Calculated properties

[RPBE-D3//r²SCAN+rVV10] adsorption system of PH3 on hydroxylated Y2O3(111) (bixbyite), 3.1 bridging OH nm^-2, associative (non-dissociative) adsorption at 0.52 nm⁻² (remark: not checked against measurements): adsorption energy (negative if bound) = -0.43 eV
[r²SCAN+rVV10] wurtzite Al0.75Sc0.25N with Lu on 2.08% of the cation sites, stress-free, one quasi-random Al35Sc12LuN48 cell, single domain: clamped-ion piezoelectric constant e33 = -0.50 C/m², internal-strain part of the piezoelectric constant e33 = 2.74 C/m², clamped-ion elastic constant C33 = 383 GPa
[DFT (PBEsol)] one adsorbed Cu atom at an A-type step (square microfacet) of Cu(111) with an alternating Cu–Co step edge (remark: the same calculation in r2SCAN+rVV10 missed its lab check on barriers; the added element's arrangement is assumed): hopping barrier on the upper terrace = 0.078 eV, hopping barrier along the step's foot = 0.422 eV, barrier for descending the step by a hop, from its upper edge = 0.559 eV, Ehrlich-Schwoebel barrier by a hop (descent saddle less terrace saddle) = 0.339 eV, barrier for descending the step by exchange, from its upper edge = 0.416 eV, Ehrlich-Schwoebel barrier by exchange (descent saddle less terrace saddle) = 0.197 eV
[r²SCAN+rVV10] layered hexagonal GaN co-doped with 12.5 cat% Zn and 12.5 cat% Ti, held flat, no applied stress, one SQS realization with cell contents Ga36Zn6Ti6N48: volume per cation site = 22.33 Å³, c/a ratio = 1.395
[ωB97M-V//ωB97X-D3(BJ)] the gas-phase ion-pair formation e⁻ + Ru(C4H6)(CO)3 → Ru(CO)3⁻ + 1,3-C4H6⁺ + e⁻, ligand: butadiene (remark: not checked against measurements): thermochemical threshold energy at 0 K = 9.95 eV
[r²SCAN+rVV10] a shorted capacitor of wurtzite Al0.67Sc0.33N (0001) between Al(111) electrodes, 8 cation planes thick, ordered alloy with zigzag chains of the rarer cation, fcc Al strained to fit the film, abrupt single-domain model, with 1 N removed and 1 O added for each outermost cation at its top interface, polarized away from the top interface, planes counted from the interface that the polarization points away from (remark: not checked against measurements): density of states at the Fermi level in cation plane 7 = 0.0066 per eV per cation, density of states at the Fermi level in cation plane 8 = 0.048 per eV per cation
[HSE06-D3(BJ) on r²SCAN+rVV10 geometries] 5-layer stack of BN in Ab Ca Ab Ba Ac stacking, atomic planes listed from the bottom, A/B/C for anions and a/b/c for cations (remark: not checked against measurements): electrostatic potential step (vacuum above minus below) = 118.8 mV, out-of-plane 2D polarization (positive upward) = 1.052 pC/m
[r²SCAN+rVV10] Si(100)-(2×1) with every dimer capped by one OH and one H, the OH groups aligned on one side of the row, N atom (in C8H25N4Zr; bonded to H, 2 C and Zr; donating an H bond to O) of reacted Zr(NMe2)4 (turned into C8H25N4Zr (with H from the slab, on O)), areal coverage of 0.85 per square nanometer (remark: other products may be lower): bond length N-H = 1.02 Å, bond length N-C = 1.47 Å, bond length N-Zr = 2.46 Å, hydrogen-bond length from H to its acceptor (donated to O) = 2.10 Å, height above the adsorbate-free surface's top heavy atom = 1.9 Å
[rev-vdW-DF2] adsorbed AlCp(N(CH3)2)2 on the Al–Rh-terminated (110) surface of RhAl (remark: some starts fell apart, so it may be short-lived): zero-point energy change on adsorption = 0.05 eV, net Bader charge on the adsorbate = -0.12 e, work function change on adsorption (one adsorbate per 1.77 nm²) = -1.10 eV, highest harmonic wavenumber of the adsorbate = 3101 cm-1
[HSE06-D3(BJ)//r²SCAN+rVV10 with a ωB97M-V cluster correction] β-Si3N4(0001) slab with 6.0 NH2 and 6.0 NH surface sites per nm², reaction N-H* + SiH2Cl2 → N-SiHCl2* + H2 (first ligand exchange), computational cell spanning 1.50 nm^2 (remark: r2SCAN+rVV10 missed its lab check on barriers; other bonds change too): activation barrier (from the adsorbed state) = 1.41 eV, transition-state energy (relative to the separated reactants) = 0.76 eV, reverse barrier (from the adsorbed products) = 1.90 eV, overall barrier (largest rise from any state to a later one, desorption included) = 1.41 eV
[r²SCAN on HSE06 geometries] monoclinic ZrO2 (space group P21/c), Sb on Zr's site, charge 0, spin 1/2, about C1 symmetry, nucleus: O with 1 Sb at 2.04 Å and 2 Zr at 2.09 to 2.17 Å, 2.04 Å from the atom with the most spin (remark: this charge is never the stable one): quadrupole coupling eQVzz/h of ¹⁷O = -4.41 MHz, net spin on the atom (in its Voronoi cell) = 0.086 electrons
[RPBE//r²SCAN+rVV10] bare rutile SnO2(110), reaction Sn* + Hacnac(g) → Sn(acnac)* + H* (on O) (acnac = 4-iminopent-2-en-2-olate) at a top Sn atom (originally bonded to 5 O), 1.29 nm² cell (remark: not checked against measurements; sensitive to the slab's thickness): reaction energy of the ligand's uptake = -0.99 eV
[PW6B95-D3(BJ)//ωB97X-D3(BJ)] the gas-phase abstraction Cu(iPr-amd) + H → Cu(CH3CH(CH2)NC(CH3)NCH(CH3)CH3) + H2, iPr-amd: N,N'-diisopropylacetamidinate (remark: the same calculation in ωB97M-V missed its lab check on transition metals' reaction enthalpies): reaction enthalpy at 298 K = -46.2 kJ/mol
[r²SCAN+rVV10] clean W(110) surface, MoCl5 adsorbed on a full inhibitor layer of trimethoxy(phenyl)silane (bound by SiPh(OMe)3 → SiC9H13O3* + ½ H2; 1.3 per nm²), 1.48 nm² periodic slab model: shortest distance from the molecule's Cl to the surface's W = 2.53 Å, height of the precursor's Mo above the undisturbed layer's top heavy atom = -1.3 Å, net Bader charge of the adsorbed molecule = -1.57 e
[ωB97M-V/SMD//B3LYP-D4] the aqueous cleavage of the Si-N bond of SiF3-NHSiH3 (a cluster model of silicon nitride) by acetic acid, 3 further explicit waters, etchant at 1 mol/L, associative path (remark: this method missed its lab check): Gibbs energy of the reactant complex relative to the separated reactants (25 °C) = 22.8 kJ/mol, Gibbs energy of the first intermediate relative to the separated reactants (adduct, 25 °C) = 12.2 kJ/mol, Gibbs energy of the second intermediate relative to the separated reactants (adduct, 25 °C) = 18.8 kJ/mol, Gibbs energy of the third intermediate relative to the separated reactants (adduct, 25 °C) = -11.5 kJ/mol, Gibbs energy of the fourth transition state relative to the separated reactants (Si-O forms, 25 °C) = 7.5 kJ/mol, Gibbs energy of the fourth intermediate relative to the separated reactants (adduct, 25 °C) = -8.6 kJ/mol
[harmonic transition-state theory on rev-vdW-DF2] CH2NCH2_ads → CH2NCH_ads + H_ads on silicon-terminated tetragonal MoSi2(112) (remark: this method missed its lab check on barriers): log10 of the forward rate constant in s⁻¹ (200 °C) = 2.5, log10 of the forward rate constant in s⁻¹ (300 °C) = 4.3, log10 of the forward rate constant in s⁻¹ (400 °C) = 5.7, log10 of the backward rate constant in s⁻¹ (300 °C, per site at unit coverages) = 6.0